Computed values

Y$_4$Ge$_7$ (P2$_1$), neutral Ge vacancy (site 3 of 4), 44-site supercell by r2SCAN (remark: doubtful: the result may have an error that comes from the set-up or the analysis) → mean outward shift of the defect site's first shell of neighbours -0.217 Å
NbTi5Si6 (Immm), neutral Nb-on-Ti antisite (site 1 of 3), 24-atom cell by r2SCAN → mean outward shift of the defect site's first shell of neighbours 0.030 Å, largest shift of a host atom 0.163 Å
BaCa2Br6 (P-31m), neutral Br vacancy, 27-atom cell by HSE06 → mean outward shift of the defect site's first shell of neighbours -0.131 Å, largest shift of a host atom 0.231 Å
Mg4CdTe5 (R3m), neutral Te vacancy (site 2 of 5), 30-atom cell by HSE06 → mean outward shift of the defect site's first shell of neighbours -0.329 Å, largest shift of a host atom 0.475 Å
La$_2$Rh$_2$Au (P4/mbm), neutral La antisite on the Au site, 30-site supercell by r2SCAN → mean outward shift of the defect site's first shell of neighbours -0.111 Å, largest shift of a host atom 0.237 Å
Ca$_3$PdIn$_3$Ge$_2$ (P31m), neutral In vacancy, 27-site supercell by r2SCAN → mean outward shift of the defect site's first shell of neighbours -0.019 Å, largest shift of a host atom 0.191 Å
Pt$_3$GaO$_8$ (R$\bar{3}$m), neutral Ga antisite on the Pt site, 24-site supercell by r2SCAN+D3(BJ) → mean outward shift of the defect site's first shell of neighbours 0.003 Å, largest shift of a host atom 0.046 Å
Ta9VGe6 (Amm2), neutral Ta vacancy (next to 6 Ge, 7 Ta and 1 V), 32-atom cell by r2SCAN → mean outward shift of the defect site's first shell of neighbours -0.026 Å, largest shift of a host atom 0.355 Å
Pt$_3$PdTe$_8$ (C2/m), neutral Te vacancy (site 2 of 3), 36-site supercell by r2SCAN → mean outward shift of the defect site's first shell of neighbours 0.093 Å, largest shift of a host atom 0.156 Å
TiCrAlC (P$\bar{6}$m2), neutral Al antisite on the Cr site, 32-site supercell by r2SCAN (remark: doubtful) → mean outward shift of the defect site's first shell of neighbours 0.080 Å, largest shift of a host atom 0.096 Å
ZrTiN$_2$ (I4$_1$/amd), neutral Zr antisite on the Ti site, 32-site supercell by r2SCAN → mean outward shift of the defect site's first shell of neighbours 0.051 Å, largest shift of a host atom 0.059 Å
ScZrCu$_4$Ga$_2$ (P$\bar{6}$m2), neutral Sc antisite on the Ga site, 32-site supercell by r2SCAN → mean outward shift of the defect site's first shell of neighbours 0.047 Å, largest shift of a host atom 0.123 Å
AuAg$_5$In$_2$ (Pbam), neutral In antisite on the Ag site (site 2 of 3), 32-site supercell by r2SCAN → mean outward shift of the defect site's first shell of neighbours 0.041 Å, largest shift of a host atom 0.123 Å
La$_3$MoO$_6$ (R$\bar{3}$), neutral Mo vacancy (site 1 of 2), 40-site supercell by HSE06 (remark: not the ground state) → mean outward shift of the defect site's first shell of neighbours 0.270 Å, largest shift of a host atom 0.679 Å
Cu$_2$ZnSnS$_4$ (I$\bar{4}$), neutral Cu vacancy (site 2 of 2), 32-site supercell by r2SCAN → mean outward shift of the defect site's first shell of neighbours -0.050 Å, largest shift of a host atom 0.076 Å
Ta$_4$Cu$_3$ (P6/mmm), neutral Ta vacancy (14-fold site), 28-site supercell by r2SCAN → mean outward shift of the defect site's first shell of neighbours -0.089 Å, largest shift of a host atom 1.151 Å